Computed values

crystal; space group; theory; calculated Kane energy at the minimum direct band gap [eV]; calculated offset of the absorption edge above Eg [eV]
Mg2HgTe3; P3m1; r²SCAN+rVV10; 7.59; 0.05